At the r2SCAN molecular dynamics level, one impact of a neutral 25 eV Kr atom on GaN(0001) with 0.75 ML Cl (three per four top-layer Ga atoms) (incident along the normal, on a line that passes 1.42 Å from Cl 1.8 Å above the top and 0.16 Å from Ga 0.1 Å below the top, slab at 0 K) (remark: one trajectory, not a mean) shows a Kr projectile depth at deepest penetration (from the topmost host atom, positive downward) of -1.10 angstrom, a distance of closest approach between the projectile and any Cl atom of 2.11 angstrom, a distance of closest approach between the projectile and any Ga atom of 1.88 angstrom, a distance of closest approach between the projectile and any N atom of 2.37 angstrom, a peak recoil kinetic energy of any single N atom in the slab of 0.50 eV and a peak recoil kinetic energy of any single Ga atom in the slab of 5.20 eV.